First-principles data

ZnGa2S2TeSe (space group P1) by SCAN+rVV10 -> median optical transition energy 5.391 eV
3R-InCuO2, +4.5% shear strain between [1-100] and [11-20] by HSE06 -> average nearest-neighbour interatomic distance 1.918 Å, min. Cu–1NN distance 1.838 Å, maximum first-shell Cu–neighbour separation r_max 1.838 Å
SnPbS3 (space group Pm-3m), at 12 GPa by SevenNet-0 (machine-learned potential) -> polycrystalline longitudinal elastic wave velocity vl 4.957 km/s, S-wave velocity of the polycrystalline material 2.496 km/s, Debye temperature from elastic constants 297.3 K
ZnCuV2 (space group Ama2) by r2SCAN -> V/N 13.1 Å^3/atom
Ta2Ru3 (space group C2/m) by r2SCAN -> calculated density 14.35 g cm⁻³, average nearest-neighbour interatomic distance 2.675 Å, cell parameter a 8.888 Å, unit cell dimension b 3.833 Å, unit-cell parameter c 6.242 Å, lattice angle β of the conventional cell 133.6 deg
Mo2Ti3HfGe4 (space group Amm2) by OFR2 -> computed bandgap energy 0.00 eV
Ga2MgSSe3 (space group P1) by HSE06 -> computed minimum vertical band gap 3.088 eV
Mn2FeGe3 (space group Cmmm) by LDA -> V/N 13.8 Å^3/atom